First-principles data

compound; space group; system; theory; result
Nb₆Mg₃O₁₁; P3̄m1, #164; -; r²SCAN+rVV10; magnetic moment 0.0 μB per atom
Mo₇V₂Cu₂S₁₈; C2/m, #12; -; r²SCAN; "G 40 GPa; Young's modulus E 100 GPa"
Ga₃Ta₂Ge; Amm2, #38; (001) slab; r²SCAN; surface formation energy 1.6 J/m2
CoSn2Ge; Cmce; -; r²SCAN; "site magnetic moment (max.) 0.91 Bohr magnetons; spontaneous magnetization 0.00 T; Fermi-level spin polarization magnitude 0.00 %; E(lowest non-FM order) − E(FM) -23 meV per magnetic atom"
Ba₂AsSe; I4₁/amd, #141; -; r²SCAN; heat of formation -1.7 eV atom⁻¹
Al₂GaLiAs₂Se₂; P4̄m2, #115; -; r²SCAN+rVV10; bulk modulus B0 56 GPa
Li10SrLa4Al4SiO20; Cm; -; PBE0; magnetic moment 0.0 μB per atom
Mg2ScSbN4; P2/c; -; HSE06; "calculated smallest direct band-gap energy Eg,dir 3.59 eV; calculated Eg (with SOC) 3.60 eV"